Simulation summary

r²SCAN run on Ta2CoNiH3 (space group Cm) finished: density = 12.29 g/cm3, cohesive energy per atom = 4.75 eV atom⁻¹, total density of states (TDOS) at E_F = 0.361 per eV per atom
r²SCAN run on YNb3O6 (space group P-62m) finished: density = 6.02 g/cm3, energy above the lowest-energy combination of other phases = -26 meV atom⁻¹, cohesive energy per atom = 7.04 eV atom⁻¹
r²SCAN run on LiN (space group No. 47) finished: density = 1.57 g/cm3, energy above the lowest-energy combination of other phases = 164 meV atom⁻¹, total density of states (TDOS) at E_F = 0.31 per eV per atom
r2SCAN+D4 run on bismuth chloride (space group No. 58) finished: density = 4.35 g/cm3, energy above the lowest-energy combination of other phases = 7 meV atom⁻¹; vs experiment: BiCl3 (Pna21): density = 4.75 g/cm³ (printed as specific gravity)